orthorhombic PtSi, silicon-site silver, 1 of 16 replaced | r²SCAN+rVV10 | density of states within about 0.4 eV of the Fermi level: 0.206 states/eV per atom
PbFrSb in C2/m | HSE | density of states within about 0.4 eV of the Fermi level: 0.138 states/eV per atom
Zn₂PdTi in F-43m, palladium-site copper, 1 of 8 replaced | GGA-PBEsol | density of states within about 0.4 eV of the Fermi level: 0.426 states/eV per atom
Zn₂NiFe in P4mm, neutral nickel-on-zinc antisite (next to 4 Fe and 8 Zn), supercell of 32 atoms | HSE | density of states within about 0.4 eV of the Fermi level: 0.297 states/eV per atom | spin polarisation near the Fermi level: -34.92 % | net spin moment of the cell: 28.02 μB | largest spin moment on one atom: 3.187 μB
Ta₄Ti₃SiC₄ in P3m1, neutral titanium vacancy (site 2 of 3), supercell of 48 atoms | HSE | density of states within about 0.4 eV of the Fermi level: 0.371 states/eV per atom
W₂Si in Fddd | GGA-PBEsol | density of states within about 0.4 eV of the Fermi level: 0.496 states/eV per atom
Sc4CuTe in P21/m, P substituting for Te, 25% P | r²SCAN+SOC | density of states within about 0.4 eV of the Fermi level: 0.956 states/eV per atom
Al₃Ag₅ in Cm | SG4 | density of states within about 0.4 eV of the Fermi level: 0.243 states/eV per atom
GaPd₂La₅ in Fmmm, neutral gallium vacancy, supercell of 32 atoms | r²SCAN (remark: doubtful: the average over energy may be far from the value at the Fermi level itself, and can even change the other way) | density of states within about 0.4 eV of the Fermi level: 1.079 states/eV per atom
SnAg₅Au₆ in C2/m | HSE | density of states within about 0.4 eV of the Fermi level: 0.239 states/eV per atom
Cu₃AgSr₂Sb₄ in P-4m2, neutral copper-on-antimony antisite (site 3 of 3), supercell of 40 atoms | r²SCAN | density of states within about 0.4 eV of the Fermi level: 0.285 states/eV per atom
GaTi₄Ge₇ in C2, germanium-site lead (site 1 of 5), 1 of 28 replaced | HSE | density of states within about 0.4 eV of the Fermi level: 0.220 states/eV per atom